Calculated properties

Compound & Space group & Case & Functional & Remark & Result \\
\hline
cubic Mo₃Si & Pm-3n, No. 223 & F bound to the Mo vacancy, F uptake from HF with H₂ evolution, at a site bordered by 3 Mo and 3 Si, counting the cost of creating the vacancy by moving one Mo to its elemental phase & r2SCAN & not checked against measurements & solution energy (without zero-point energy) 3.71 eV; solution energy (with zero-point energy) 3.64 eV \\
Rh atom dissolved interstitially in amorphous TiSi & - & relaxed from the largest voids, site-averaged & r2SCAN & not checked against measurements; a learned potential made the glass & solution energy (against bulk Rh) -1.45 eV \\
one extra Sb atom in porous carbon-doped silicon oxide (SiCOH) with two methyl groups for each three Si & - & total charge -1, E_F halfway between the band edges, sample mean over cells with the metal at each cell's lowest-energy site & PBEsol on r2SCAN geometries & not checked against measurements; the glass is a bond-switching model & solution energy (against bulk Sb) 3.71 eV; solution energy (against a free Sb atom) 0.61 eV \\
hexagonal Ti & P6₃/mmc, No. 194 & C at a vacancy trap site, C coordination: 6 Ti, incl. E_f(vacancy), C source: CH₄, H₂ released & PBEsol on rescaled r2SCAN geometries & not checked against measurements; a site further from the vacancy may bind it more & solution energy (without zero-point energy) 1.86 eV; solution energy (with zero-point energy from r2SCAN) 1.32 eV \\